Simulation summary

formula	symmetry	system	functional	conduction-electron plasma energy [eV]
Bi2 Po1 S4 Ti2	P-6m2	-	r2SCAN+D4, from the optical spectrum	5.91
Al1 Cu1 Lu1	P-62m	-	r2SCAN, from the optical spectrum	4.40
Ga1 Pd2 Sr1	R-3m	-	r2SCAN, from the optical spectrum	5.95
Ga1 Li1 Mg1	Pnma	-	r2SCAN, from the optical spectrum	4.68
Mg1 N4 Ti3	Cmmm	-	r2SCAN, from the optical spectrum	5.10
MgZnGe	P4/nmm	-	r2SCAN, from the optical spectrum	4.21
InHf2N3	R-3m	-	r2SCAN+rVV10, from the optical spectrum	2.07
Cu1 La1 Sb2	P4/nmm	wavelength: 633, thickness: 10	r2SCAN+rVV10, from the optical spectrum	4.67
I1 Pt1 Te1	Pmmn	-	r2SCAN+rVV10, from the optical spectrum	4.44
PdCl3 (palladium(III) chloride)	Immm	-	r2SCAN+rVV10, from the optical spectrum	3.63
Ba1 S3 Zr2	P-3m1	-	r2SCAN+rVV10, from the optical spectrum	4.53
ZrTi3C2F4	Pm	-	r2SCAN+rVV10, from the optical spectrum	3.69
MnP-type palladium monogermanide	Pnma	wavelength: 633, thickness: 10	PBEsol, from the optical spectrum	5.04
Mo1 Nb1 Si4	P4/mmm	-	r2SCAN+rVV10, from the optical spectrum	3.73
Na1 O6 W2	P4/mmm	-	r2SCAN, from the optical spectrum	4.54
Zr2In2Pb5C	R-3m	-	r2SCAN, from the optical spectrum	5.56
Ba1 Cd2 Pd2	I4/mmm	-	r2SCAN, from the optical spectrum	4.37
Sn3Sb2Te3	P4/mmm	wavelength: 633, thickness: 10	PBE, from the optical spectrum	1.71
Ac1 O1 Sb1	P4/nmm	-	r2SCAN+rVV10, from the optical spectrum	5.65
Mg1 N5 Ti4	Immm	-	r2SCAN, from the optical spectrum	5.09
LiSb2	P4/mbm	-	r2SCAN, from the optical spectrum	7.41
Ca1 Cu2 Si2	I4/mmm	-	r2SCAN+rVV10, from the optical spectrum	5.97
Cl1 O2 Os1	Cmcm	-	r2SCAN, from the optical spectrum	4.52
Mg1 Ru2 Zr1	Fm-3m	-	r2SCAN+rVV10, from the optical spectrum	5.17